Calculated properties

- TiSnSe4 in C2/m, sheet, 4 layers: TM work function Φ 5.8 eV